crystal	space group	system	functional	remark	result
clean tungsten (110) surface	-	ordered monolayer of the amine C6H7N (R-NH2 → RNH2*, R = phenyl), molecules packed at 3.54 per nm², 1 to a cell	r²SCAN+rVV10 on rev-vdW-DF2 geometries	not checked against measurements	ΔE_rxn per molecule (vs uncoated surface + gas, negative if favourable) -1.44 eV; surface work function prior to functionalisation 5.01 eV
reaction Mo(N(CH3)2)4(g) → Mo(s) + 4 CH3NCH2(g) + 2 H2(g)	-	-	RPBE//rev-vdW-DF2	this method missed its lab check, putting depositions too far uphill	electronic energy of reaction 2.34 eV; Δ_rG at 200 °C, p_i = 1 bar for every gas -1.84 eV; Δ_rG at 300 °C, p_i = 1 bar for every gas -2.57 eV; Δ_rG at 400 °C, p_i = 1 bar for every gas -3.31 eV
Cu + Mo system (two neutral atoms in free space)	-	head-on impact, CM-frame energies, lowest electronic state obtained	scalar-relativistic CCSD(T)	not checked against measurements	turning-point distance for a collision energy of 1 eV 1.871 angstrom; turning-point distance for a collision energy of 300 eV 0.812 angstrom; turning-point distance for a collision energy of 1000 eV 0.605 angstrom; turning-point distance for a collision energy of 3000 eV 0.4284 angstrom
gaseous IrF2Cl	-	name: chlorodifluoroiridium	binary-encounter-Bethe (BEB) theory on Hartree-Fock orbitals with an ωB97M-V threshold	not checked against measurements; Hartree-Fock's electronic state may differ from DFT's	⟨σ_ion v⟩ for Maxwellian electrons at kT_e = 2 eV 8.8e-17 m³/s; ⟨σ_ion v⟩ for Maxwellian electrons at kT_e = 3 eV 9.5e-16 m³/s; ⟨σ_ion v⟩ for Maxwellian electrons at kT_e = 5 eV 7.9e-15 m³/s; ⟨σ_ion v⟩ for Maxwellian electrons at kT_e = 10 eV 5e-14 m³/s
N occupying the oxygen site in a-InGaZnO4	-	O site, d(O–Ga) = 1.89, 1.89 Å and d(O–In) = 2.20 Å in the pristine structure, E_F = E_CBM, chemical potentials from ½N2 and ½O2	HSE06	a learned potential made the glass; not checked against measurements, and a related check on crystals missed; one site in one model	formation energy of the defect in the +1 charge state 5.16 eV; formation energy of the defect in the -1 charge state 3.85 eV
amorphous HfO2 with 6.7 OH per 100 Å² of surface	-	reaction O-H* + Hf(MeCp)2Me(OMe) → O-Hf(MeCp)2(OMe)* + CH4 (Hf(MeCp)2Me(OMe) = methoxo(methyl)bis(methylcyclopentadienyl)hafnium) at a full inhibitor layer of trimethoxy(propyl)silane (bound by Si(nPr)(OMe)3 + H* → SiC5H13O2* + CH4O; 2.5 per nm²), less one molecule per cell,, 1.19 nm² surface unit cell	r²SCAN+rVV10	a spectator ligand has slipped on or left its metal; one patch of a glass that a learned potential made	transition-state Bader charge of the reacting O atom -1.30 e; transition-state Bader charge of the reacting H atom 0.55 e; transition-state Bader charge of the reacting Hf atom 2.43 e; transition-state Bader charge of the reacting C atom -0.47 e
Al-doped m-ZrO2 (P21/c), 6.25 cat% Al, with 1.56% compensating O vacancies	-	+2% biaxial strain relative to the polar phase's (001) plane, lowest-energy orientation for this phase, one Zr30Al2O63 SQS cell	HSE06 on r²SCAN+rVV10 geometries	not checked against measurements; the polar phase is strongly distorted	shift of the highest occupied level from its position in the polar Pca2_1 film, using anion alignment 0.06 eV; conduction band edge relative to that of the polar Pca21 film, with levels aligned at the anions 0.29 eV
the gas-phase reaction Mo(acac)3 + H2 → MoH(acac)2 + Hacac	-	acac: acetylacetonato	ωB97M-V//PBE0-D3(BJ)	not checked against measurements; the saddle lies below the separated products; oxidative addition wasn't searched	enthalpy of activation, ΔH‡, at T = 298 K for a single step, with separated reactants as the zero of enthalpy 138.6 kJ/mol; ΔG‡ (298 K, 1 bar), one step, relative to separated reactants 169 kJ/mol; ΔG‡ (500 K, 1 bar), one step, relative to separated reactants 190 kJ/mol; ΔG‡ (700 K, 1 bar), one step, relative to separated reactants 213 kJ/mol
gas-phase reaction W(NMe2)5 → WH(NMe2)4 + MeN=CH2	-	-	r²SCAN-D4//PBE0-D3(BJ)	not checked against measurements; the saddle lies below the separated products	enthalpy of activation at 298 K (one step) 123.0 kJ/mol
ZnO	P63mc, hexagonal	beryllium on a zinc site at an I2-type (0001) stacking fault, q = 0	PBEsol on r²SCAN geometries	not checked against measurements	segregation energy at the site closest to the fault plane (negative = bound) 0.018 eV; segregation energy at the lowest-energy site near the fault (negative = bound) 0.000 eV
rearranged form of amorphous SiO2 with F	-	one impact of a neutral 25 eV Ar atom, incident along the normal, aimed at a point 0.1 Å from the middle of the widest gap between the top atoms, on a line that passes 1.84 Å from F 0.5 Å below the top and 1.56 Å from O 1.2 Å below the top, slab at 0 K, depths below the host's highest atom, negative above it	r²SCAN molecular dynamics	the total energy wasn't well conserved; one trajectory, not a mean; a learned potential made the glass	increase in potential energy at t = 482.4 fs 9.60 eV; increase in potential energy at t = 524.4 fs 8.90 eV
MoSi2	-	crystal surface cut parallel to the (5 4 -3) plane, C11b structure, unreconstructed, vicinal to (110)	r²SCAN+rVV10 on rescaled PBEsol geometries	not checked against measurements	work function Φ 4.18 eV
LaPtGa	Pnma, orthorhombic	r2SCAN-relaxed structure, b < a < c	r2SCAN	-	areal ballistic conductance for transport normal to the (001) plane 0.294 ×10¹⁵ S/m²; areal ballistic conductance for transport normal to the (100) plane 0.312 ×10¹⁵ S/m²; areal ballistic conductance for transport normal to the (010) plane 0.344 ×10¹⁵ S/m²; areal ballistic conductance for transport normal to the (110) plane 0.353 ×10¹⁵ S/m²; areal ballistic conductance for transport normal to the (101) plane 0.307 ×10¹⁵ S/m²; areal ballistic conductance for transport normal to the (011) plane 0.340 ×10¹⁵ S/m²
gas-phase ion-pair dissociation e⁻ + SbClBr2 → SbBr2⁺ + Cl⁻ + e⁻	-	-	PBE0-D3(BJ)//ωB97X-D3(BJ)	not checked against measurements	thermodynamic threshold (T = 0 K) 7.87 eV
AlMe3 adsorbed on bare tetragonal SrTiO3(001), TiO2-ended	-	coverage 0.83 per nm², intact	r²SCAN+rVV10	the real surface's reconstruction is left out; at best metastable, as a reacted form is lower in r2SCAN+rVV10	E_def(surface) 0.67 eV; adsorbate distortion energy 1.36 eV; interaction term of the adsorption energy, with adsorbate and surface in their deformed geometries -4.49 eV; change in nonlocal dispersion energy on adsorption -0.46 eV
amorphous Si44N62H26 (a model of SiN:H at 20 at.% H concentration)	-	one CO molecule, lowest-energy site in one cell, centered 2.91 Å from the nearest atom of the pristine glass, shortest contact C–H 2.39 Å	r²SCAN on r²SCAN+rVV10 geometries	not checked against measurements; the glass is a bond-switching model; for the intact gas, which may also react with the glass	solution energy (relative to the free gas, negative if bound) -0.17 eV
AlN(10-10), with one F on each top Al and one H on each top N, after adsorbing 8.6 HF per nm²	-	0.93 nm² cell	rev-vdW-DF2//r²SCAN+rVV10	a rebuilt layer, which a real surface needn't reach	vacuum potential energy step change from the unmodified surface, relative to the deep-slab potential -1.08 eV
amorphous WO3 with an OH density of 4.1 nm⁻², as a model of native W oxide	-	reaction C3H9OSi* + H2 → C3H10OSi + H* at a full inhibitor layer of (dimethylamino)trimethylsilane (bound by SiMe3(NMe2) + H* → SiC3H9* + C2H7N; 2.7 per nm²), 1.46 nm² surface unit cell	r²SCAN+rVV10	one patch of a glass that a learned potential made	H–O separation at the saddle point for the bond that forms 1.30 angstrom; H–W separation at the saddle point for the bond that forms 1.95 angstrom; H-H distance at the transition state, for a bond that the reaction breaks 0.91 angstrom; minimum possible magnitude of the transition state's imaginary frequency 955 cm⁻¹
vitreous La2Si2O7	-	reaction Si-O + H2O → Si-OH + H-O of one molecule with one Si-O bond, attack on Si with 4 O ligands, at one bond of length 1.61 Å selected for a low TS, leaving O attached to 1 Si and 2 La at 115° and 144° relative to the bond	PBE0-D3(BJ) on r²SCAN+rVV10 geometries	the same calculation in r2SCAN+rVV10 missed its lab check on reaction energies; a learned potential made the glass; other bonds change too; the search is unsure in glasses with a metal; the attacked bond doesn't fully break	reaction energy relative to the gas-phase molecule and the pristine glass (negative = exothermic) 0.15 eV
gaseous CrBr	-	name: chromium monobromide	binary-encounter-Bethe (BEB) theory on Hartree-Fock orbitals with an ωB97M-V threshold	not checked against measurements; Hartree-Fock's electronic state may differ from DFT's	maximum total electron-impact ionization cross section 8.13 Å²; electron energy E_max at peak ionization cross section 59 eV
m-Hf0.5Zr0.5O2 (-111) slab in vacuum (P21/c, 3 cation layers)	-	alternating Hf/Zr layers, 4 substitution(s) of 2 F for one O per 44 Å² cell on each side	one-shot HSE06 on r²SCAN+rVV10 orbitals and geometries	not checked against measurements	E_surf (mean of both faces, relative to the crystal and free HF and H2O at 0 K) -1.00 J m-2; ΔE vs. bulk m-phase (P21/c) and free HF and H2O at 0 K -455.4 meV per cation; reaction energy relative to the bare film per O replaced by 2 F, consuming HF and releasing H2O (negative if favorable) -1.428 eV; IE shift vs. bare film (from bulk E_v, avg. of both faces) 2.56 eV
amorphous Si3N4 surface with 4.3 NH2 nm⁻² and 4.3 NH nm⁻²	-	(cyclopentadienyl)tris(dimethylamido)hafnium adsorbed on a full inhibitor layer of 1,2,4-triazole (bound by triazole + NH2* → C2H2N3* + NH3; 3.4 per nm²), 1.16 nm² surface unit cell	r²SCAN+rVV10	one patch of a glass that a learned potential made; the slab has a lower form	shortest distance from the molecule's Hf to an inhibitor's N 2.56 angstrom; height of the precursor Hf atom above the topmost heavy atom of the undisturbed layer 2.1 angstrom; q_Bader of the adsorbed molecule 0.00 e
splitting of adsorbed CH3N into adsorbed CH3 and one nitrogen adatom on the silicon-terminated (210) face of TiSi (axis lengths b < c < a)	-	-	harmonic transition-state theory on RPBE//rev-vdW-DF2	-	log10(k_f/s⁻¹) at 200 °C -4.4; log10(k_f/s⁻¹) at 300 °C -1.3; log10(k_f/s⁻¹) at 400 °C 1.0; lg(k_rev/s⁻¹) at 300 °C, site-normalised, unit coverages 1.3
Ru(acac)2 + O → Ru(CH3C(O)CHC(CH2)O)(acac) + OH (all species adsorbed on Ru(10-15))	-	acac: acetylacetonate	harmonic transition-state theory on r²SCAN+rVV10//rev-vdW-DF2	the same calculation in rev-vdW-DF2 missed its lab check on barriers; the barrier may be too low, as DFT didn't follow the whole path	log10 of the site-normalized forward rate constant in s⁻¹ at unit coverages, 200 °C -3.8; log10 of the site-normalized forward rate constant in s⁻¹ at unit coverages, 300 °C -1.0; log10 of the site-normalized forward rate constant in s⁻¹ at unit coverages, 400 °C 1.0; lg(k_rev/s⁻¹) at 300 °C, site-normalised, unit coverages -4.3